crystal; space group; theory; computed band gap [eV]; observed
Li3Zn2ScS5; P3m1; r2SCAN; 1.90; -
Ra2SnO4; I4/mmm, No. 139; r2SCANh; 3.83; -
RhVO4; I4_1md, No. 109; HSE06; 1.31; -
ordered W0.5Mo0.5Te2; Pmma, No. 51; HSE06; 1.23; -
Na2LiNiSbO5; P-1, No. 2; r2SCAN+U; 2.94; -
Cd(OCN)2; C2/m, No. 12; r2SCAN+rVV10; 4.43; -
CaO2; Pnma, No. 62; r2SCAN; 3.50; -
TaB2; P6_3/mmc, No. 194; PBE; 0.00; TaB2 (P6/mmm): band gap 0 eV (metallic, no gap)
Cs6AuSbTe; Imm2, No. 44; HSE06; 0.93; -
SrLaZnTaO6; F-43m; DD-r2SCANH with spin-orbit coupling; 5.56; -
β-TeI; -; HSE06; 1.16; band gap 0.78 eV (β, single crystal, thermal gap from conductivity, electrical conductivity vs temperature)
AuVO4; C2/c, No. 15; PBE; 1.73; -